Calculated properties

phosphosilicate glass (P/Si molar ratio 0.125, simulated as Si32P4O74), one Xe atom; transition-state theory on r2SCAN+rVV10 (remark: not checked against measurements; the glass is a bond-switching model; uncertain by an order of magnitude or more; a real film may be far more permeable; in some cells the gas only turns or shifts at the saddle, or counted from a lower form of the glass); log10 of the permeability in mol/(m s Pa) (dilute gas, 25 °C, median over 5 cells): -53.9; log10 of the permeability in mol/(m s Pa) (dilute gas, 200 °C, median over 5 cells): -39.4; log10 of the permeability in mol/(m s Pa) (dilute gas, 400 °C, median over 5 cells): -32.0; log10 of the permeability in mol/(m s Pa) (dilute gas, 900 °C, median over 5 cells): -24.5
aqueous species Pb(NH3)2(OH)(H2O)⁺, distorted seesaw, singlet; ωB97M-V/SMD//B3LYP-D4 with no outer waters; HOMO energy: -9.541 eV; LUMO energy (may be a diffuse state): 0.708 eV; continuum solvation energy: -313.1 kJ/mol; dipole moment (about the center of mass): 5.21 D
amorphous ternary oxide containing gallium and zinc in a mole ratio of 1 to 5, Zn atom (neighbours O at 1.99, 2.06, 2.13 and 2.19 Å; H at 1.79 Å; nearest metal Zn at 2.86 Å; 1.79 Å from the defect) at interstitial H (charge 0; as H on metal; nearest metals Zn at 1.7 Å, Zn at 1.8 Å, Zn at 2.4 Å, Zn at 2.7 Å and Zn at 3.4 Å); HSE06 on r2SCAN geometries (remark: a learned potential made the glass; the structure isn't a minimum in HSE06; this form is never the stable one in HSE06); net s spin on the atom (in its PAW sphere): -0.002 electrons; net p spin on the atom (in its PAW sphere): 0.006 electrons; net d spin on the atom (in its PAW sphere): 0.032 electrons
elimination of a neutral Mg atom from gaseous Mg(OH)⁻ to form OH⁻; ωB97M-V//ωB97X-D3(BJ) (remark: not checked against measurements); dissociation energy at 0 K: 2.33 eV
m-Hf0.5Zr0.5O2 (-111) slab in vacuum (P21/c, 2 cation layers), layer-by-layer Hf/Zr alternation, 4 O per surface exchanged for F (2 F per O) in a 44 Å² cell; r2SCAN+rVV10 (remark: not checked against measurements; it may have no barrier to the lower form; only metastable); spacing between cation layers 1 and 2 (counted from the face with the higher vacuum level): 3.357 Å
gaseous CF3CN, name: trifluoroacetonitrile; binary-encounter-Bethe (BEB) theory on Hartree-Fock orbitals with an ωB97M-V threshold (remark: not checked against measurements); electron-impact ionization rate coefficient (Maxwellian electrons, kT = 2 eV): 1.8e-17 m³/s; electron-impact ionization rate coefficient (Maxwellian electrons, kT = 3 eV): 2.8e-16 m³/s; electron-impact ionization rate coefficient (Maxwellian electrons, kT = 5 eV): 3.2e-15 m³/s; electron-impact ionization rate coefficient (Maxwellian electrons, kT = 10 eV): 2.6e-14 m³/s
Au2Y3 in #127, r²SCAN geometry; LAK; mean Fermi velocity: 2.10 ×10⁵ m/s
β-Si3N4 in P63/m, Ca on Si's site, charge -2, no free-carrier scattering, 1e20 defects/cm³; PBEsol (partly with r2SCAN force constants) + T-matrix and Boltzmann transport (remark: the same calculation in r2SCAN missed its lab check on dopants that give free carriers; the defect's scattering is probably a little low; this method makes the pure crystal's conductivity far too high); lattice thermal conductivity at 300 K (perpendicular to c): 37.7 W/(m K); lattice thermal conductivity at 300 K (along c): 69.1 W/(m K)
Ge(110) covered with hydrogen except at the reacting site, band of the rock of SiH2 bonded to Ge and Si (mixed with the rock of SiH3 bonded to Si; one mode per cell) at the reacting site after the step Si2H6(g) → Si2H5* + H* (at two bonded surface atoms (bare Ge and bare Ge)), cell area 1.4 nm²; r2SCAN+rVV10 (remark: not checked against measurements; this method's intensities are noisy on Si and Ge, and weak ones by twofold or more; the product may have lower forms; less sure, as it couples to atoms that were held); infrared intensity (per cell, field normal to the surface): 1.1 km/mol
thermal-mode ALD Rh on Rh(111) (precursor: Rh(CH2CHCH2)3, co-reactant: N2H4), doses: 10 Pa for 2 s then 100 Pa for 10 s, with 5 s purges; a mean-field microkinetic model on r2SCAN+rVV10//rev-vdW-DF2 (worse than guessing on published processes) (remark: this model missed its lab check; the model has no sink for the precursor's carbon, so any that stays limits growth; the slab's lower magnetic state isn't used); lowest temperature of the ALD window (scanned from 50 to 400 °C): 300 °C
a-InGaZnO (In:Ga:Zn = 1:1:2), O atom (bonded to 3 In and 1 Zn; 3.59 Å from the defect) at interstitial H (charge +1; as a hydroxyl; nearest metals Ga at 2.3 Å, Zn at 2.4 Å, Ga at 2.7 Å, Zn at 2.9 Å and Ga at 3.6 Å); LAK on r2SCAN geometries (remark: such values missed their lab check; a learned potential made the glass); quadrupole coupling C_Q of ¹⁷O: 2.78 MHz
fluorine-passivated wurtzite ZnO(10-10) with 11.9 fluorine atoms per nm², top Zn atom (originally bonded to 4 F and 1 O) carrying 1 CO, 1.34 nm² surface cell; r2SCAN+rVV10 (remark: the surface is metastable, as it has a lower form); Bader charge of the Zn atom: 1.45 e; total Bader charge of the ligands: 0.06 e; outward displacement of the Zn atom: 0.12 Å; length of the Zn atom's shortest bond to the surface: 1.96 Å; number of the Zn atom's remaining bonds to the surface: 5
InGaZnO4 in a low-density amorphous state at 5.24 g/cm³, Zn atom (bonded to 3 O; 3.45 Å from the defect) at interstitial H (charge -1; as H on metal; nearest metals In at 1.9 Å, In at 2.1 Å, Ga at 3.1 Å, Zn at 3.3 Å and Zn at 3.5 Å); LAK on r2SCAN geometries (remark: such values missed their lab check; a learned potential made the glass; usually not the lowest form at this charge); quadrupole coupling C_Q of ⁶⁷Zn: 54.2 MHz
sublimation Ga2(C7H17N2)2H4(s) → Ga2(C7H17N2)2H4(g) (C7H17N2 has SMILES CN(C)CC(C)(C)C[NH-]), molecular crystal, sp. gr. P21/c, Z(primitive) = 2; r2SCAN-D4//rev-vdW-DF2 (remark: the same calculation in rev-vdW-DF2 missed its lab check on differences between like compounds); static sublimation energy (no vibrations): 123.8 kJ/mol; sublimation enthalpy at 298 K (estimated as the static energy minus 2RT): 118.9 kJ/mol; D4 dispersion part of the static sublimation energy: 84.5 kJ/mol
loss of one H atom from adsorbed CH2CN to the W(110) surface, leaving CHCN* and H*; harmonic transition-state theory on optB88-vdW//rev-vdW-DF2 (remark: the same calculation in rev-vdW-DF2 missed its lab check on barriers); log10 of the forward rate constant in s⁻¹ (200 °C): 4.8; log10 of the forward rate constant in s⁻¹ (300 °C): 6.2; log10 of the forward rate constant in s⁻¹ (400 °C): 7.2; log10 of the backward rate constant in s⁻¹ (300 °C, per site at unit coverages): 4.0
zinc-blende GaP in F-43m, vacancy of Ga next to a vacancy of P, charge +1, spin 1/2, about Cs symmetry, nucleus: P with 4 Ga at 2.36 to 2.38 Å, 3.84 Å from the atom with the most spin; DFT-HSE06 (remark: the isotropic part lacks core polarization); isotropic ³¹P hyperfine coupling a: 31.9 MHz; axial ³¹P hyperfine coupling b (A∥ = a + 2b): 16.0 MHz
P42/nmc tetragonal HfO2, Sb on 18.8% of cation sites, compensating O vacancies on 4.69% of O sites, fully relaxed, single Hf26Sb6O61 SQS; DFT-HSE06 (remark: not checked against measurements; the tetragonal cell is distorted, and is tetragonal only on average); calculated band gap (counting any defect levels): 4.37 eV
electron-induced heterolytic cleavage AsHCl2 → AsCl2⁺ + H⁻ in the gas phase; ωB97M-V//ωB97X-D3(BJ) (remark: not checked against measurements); thermochemical threshold energy at 0 K: 10.58 eV
gaseous SnH2Et, name: ethyldihydridotin; ωB97M-V//ωB97X-D3(BJ); Sn 5p share of the orbital emptied by vertical ionization: 69 %; Sn 5s share of the orbital emptied by vertical ionization: 11 %; H 1s share of the orbital emptied by vertical ionization: 8 %; C 2p share of the orbital emptied by vertical ionization: 8 %; root-mean-square radius of the orbital emptied by vertical ionization: 1.9 Å
Pca2₁ ZrO2 with 6.25% Sc on cation sites, compensated by vacancies on 1.56% of O sites, (001) film, -1% biaxial strain, Zr30Sc2O63 SQS cell, homogeneous polarization switching via Pbcm with O crossing the cation planes; DFT (LDA) (remark: not checked against measurements); switching barrier: 132.7 meV per formula unit; energy of the reversed state relative to the start, with the dopants left in place: 1.4 meV per formula unit; spontaneous polarization (half the charge switched along c): 66.4 μC/cm²
4H-SiC in #186, B_Si–C_i, 4H polytype, charge +1, Cs symmetry, atom: the defect's B, with 3 C as neighbours; DFT-r2SCAN; single-atom (Einstein) wavenumber (stiffest axis, with all other atoms held): 1069 cm-1; single-atom (Einstein) wavenumber (middle axis, with all other atoms held): 823 cm-1; single-atom (Einstein) wavenumber (softest axis, with all other atoms held): 564 cm-1
AlCl3 adsorbed on bare GaN(10-10), coverage 1.01 per nm², intact; r2SCAN+rVV10 (remark: at best metastable, as a reacted form is lower in r2SCAN+rVV10); shortest bond from adsorbate Al to surface Ga: 2.53 Å; shortest bond from adsorbate Cl to surface Ga: 2.37 Å; shortest bond from adsorbate Al to surface N: 2.02 Å; largest change in Al-Cl bond length on adsorption: 0.335 Å
amorphous SiO2 with 4.1 OH per nm², MoOF4 adsorbed on a full inhibitor layer of bis(dimethylamino)dimethylsilane (bound by SiMe2(NMe2)2 + H* → SiC4H12N* + C2H7N; 2.1 per nm²), 1.45 nm² cell; r2SCAN+rVV10 (remark: not checked against measurements; one patch of a glass that a learned potential made; the slab has a lower form); molecular adsorption energy (negative if bound): -1.11 eV
monoclinic HfO2, Ti_Hf, defect conc. 1E20/cm³, charge 0; PBEsol (partly with r2SCAN force constants) + T-matrix and Boltzmann transport (remark: the same calculation in r2SCAN missed its lab check; the host's anharmonic force constants fit less well than usual); mean phonon-defect scattering rate from the mass change alone (1.5 THz): 0.59 ns⁻¹; mean phonon-defect scattering rate from the mass change alone (2 THz): 1.8 ns⁻¹; mean phonon-defect scattering rate from the mass change alone (3 THz): 11 ns⁻¹; mean phonon-defect scattering rate from the mass change alone (4 THz): 35 ns⁻¹; mean phonon-defect scattering rate from the mass change alone (6 THz): 49 ns⁻¹; mean phonon-defect scattering rate from the mass change alone (8 THz): 30 ns⁻¹
clean Ge(001)-(2×1), reaction Si2H6(g) → Si2H5* + H* (dissociative adsorption; Si2H5 goes to the Ge atom and H to the Si atom) at the two atoms of one dimer (bare Ge and bare Si), 2.56 nm² surface cell; r2SCAN+rVV10 (remark: not checked against measurements); adsorption energy before reaction (negative if bound): -0.60 eV; reaction energy (from the separated reactants to the product): -2.13 eV
GaF3(01-12) at its fivefold site, reaction Ga(acac)2* + F* + Sn(acac)2(g) → Ga(acac)3* + SnF(acac)(g) at a top Ga atom (originally bonded to 5 F), 2.01 nm² surface cell; RPBE//r2SCAN+rVV10 (remark: not checked against measurements; a state may be metastable); reaction energy of the ligand's uptake: 1.01 eV
gaseous MoClI3; ωB97M-V//ωB97X-D3(BJ); ground-state spin multiplicity: 3
the gas-phase dissociation AlMe(nPr) → Al(nPr) + CH3; B2GP-PLYP-D3(BJ)//ωB97X-D3(BJ) (remark: not checked against measurements); bond dissociation energy at 0 K: 1.88 eV
F substituted for one Ta atom 0.9 Å beneath the N-terminated (10-11) surface of ε-TaN, off-site relaxation of F; BEEF-vdW on rescaled rev-vdW-DF2 geometries (remark: the same calculation in rev-vdW-DF2 missed its lab check on pure metals; metastable, as the impurity lies over 1 eV lower away from the site); substitution energy (F taken from gaseous HF minus ½ H2, Ta returned to solid Ta): 1.29 eV; segregation energy (from the like site 3.3 Å deep, negative if this site is favored): -2.89 eV
the reaction CH3N(CH3)CH2C(CH2)O* + O* → CH3N(CH2)CH2C(CH2)O* + OH* on Cu(111); harmonic transition-state theory on optB88-vdW//rev-vdW-DF2 (remark: the same calculation in rev-vdW-DF2 missed its lab check on barriers); log10 of the forward rate constant in s⁻¹ (200 °C, per site at unit coverages): 1.6; log10 of the forward rate constant in s⁻¹ (300 °C, per site at unit coverages): 3.5; log10 of the forward rate constant in s⁻¹ (400 °C, per site at unit coverages): 4.9; log10 of the backward rate constant in s⁻¹ (300 °C, per site at unit coverages): 5.3
a free-standing (112) film of 8 cation layers cut from tetragonal (P42/nmc) ZrO2, indexed on a 3.6 × 3.6 × 5.2 Å cell, with 1 NH3 taken up on each face per 37 Å² cell; r2SCAN+rVV10 (remark: not checked against measurements; it may have no barrier to the lower form; sensitive to the arrangement of H; only metastable); mean cation Bader charge in cation layer 1 (counted from the face with the higher vacuum level): 2.63 e; mean cation Bader charge in cation layer 2 (counted from the face with the higher vacuum level): 2.66 e; mean cation Bader charge in cation layer 3 (counted from the face with the higher vacuum level): 2.70 e; mean cation Bader charge in cation layer 4 (counted from the face with the higher vacuum level): 2.68 e; mean cation Bader charge in cation layer 5 (counted from the face with the higher vacuum level): 2.68 e; mean cation Bader charge in cation layer 6 (counted from the face with the higher vacuum level): 2.69 e
bixbyite In2O3 in #206, He_i, most stable configuration on the diffusion path; DFT-HSE06 (remark: not checked against measurements); lowest principal value of the elastic dipole (positive if it expands the crystal) (charge 0): 1.2 eV; middle principal value of the elastic dipole (positive if it expands the crystal) (charge 0): 3.3 eV; highest principal value of the elastic dipole (positive if it expands the crystal) (charge 0): 3.3 eV